Task: estimate the r2SCAN meta-GGA result for tricopper silicide in P6₃/mmc, #194.
Answer: density of states within about 0.2 eV of the Fermi energy 0.256 states/eV per atom

Task: estimate the PBEsol+DMFT result for As₃Mn₄P in Pm, #6.
Answer: computed bandgap energy 0.00 eV

Task: estimate the r2SCAN+SOC result for a neutral Ag vacancy in AgAuS2 in P21/c (32-atom cell, from the pure elements) (remark: doubtful: it includes the strain energy of another functional's geometry).
Answer: E_form 1.07 eV

Task: estimate the PET-OMat-S (machine-learned potential) result for CGeSi₄Sn₂ in Pm, #6 (remark: doubtful: the cell and its end members may not have kept one structure).
Answer: E_mix (ref. Si₂GeSn and Si₂CSn, both P2/m) 61.93 meV/atom

Task: estimate the HSE12s result for the (110) face of Y-Ru-Ir compound Y₅RuIr₄ in P4/mmm, #123 (thickness t = 4.8 Å).
Answer: E_vac − E_F 3.19 eV

Q: What does optPBE-vdW give for the Nb-Mo-Cr compound Nb₆MoCr in I4/mmm, #139?
A: The computed bandgap energy is 0.00 eV.

Q: What does DFT (PBEsol) give for the (010) face of copper manganese bismuth selenide (CuMnBiSe₃) in P2₁/m, #11 (thickness t = 5.9 Å) (remark: not the ground state)?
A: The net spin moment is 0.61 μB per atom.

Q: What does HSE06 hybrid DFT give for the (010) face of chromium zirconium tantalum carbide (CrZrTaC₃) in Imm2, #44 (thickness t = 4.5 Å)?
A: The density of states within about 0.2 eV of the Fermi energy is 0.091 states/eV per atom, the spin polarization ratio near the Fermi energy is 34.88 % and the largest atomic spin magnetic moment is 2.644 Bohr magnetons.

Q: What does MACE-MPA-0 (machine-learned potential) give for LiAgMn2Zr2S8 in Imm2 (remark: not the ground state)?
A: The mean atomic volume is 21.0 Å^3/atom.

Q: What does DFT (PBEsol) give for Au₆Ba₃CdMg₃Zn₂ in C2, #5?
A: The heat of formation is -0.54 eV per atom.

Task: estimate the HSE06 hybrid DFT result for substitutional Si on the As site in AsLiSSe in Cm, #8 (substituted fraction x = 1/8) (remark: doubtful: it includes the strain energy of another functional's geometry).
Answer: ΔE_sub -0.10 eV

Q: What does MACE-MPA-0 (machine-learned potential) give for a neutral As antisite on the Sb site in As₂Ga₃InSb₂ in Cmm2, #35 (supercell size: 32 atoms, reference: pure elements)?
A: The E_form is -0.29 eV.

Task: estimate the HSEsol result for the (100) face of cobalt silicide (Co₃Si) in Pmmn, #59 (thickness t = 4.0 Å).
Answer: net spin moment 1.48 μB per atom

Q: What does DFT (PBEsol) give for the (100) face of tungsten titanium molybdenum carbide (WTi₃Mo₂C₆) in C2/m, #12 (thickness t = 13.7 Å)?
A: The γ_surf is 3.30 J/m2.

Q: What does SevenNet-0 (machine-learned potential) give for substitutional vanadium on the Y site in yttrium hexaboride in Pm-3m, #221 (substituted fraction x = 1/8)?
A: The ΔE_sub is 1.52 eV.

Task: estimate the SevenNet-0 (machine-learned potential) result for BaCa₂O₉ScTi₂ in P-3m1, #164 (remark: doubtful: the cell and its end members may not have kept one structure).
Answer: E_mix (ref. Ba₃ScTi₂O₉ and Ca₃ScTi₂O₉, both P-3m1) 12.56 meV/atom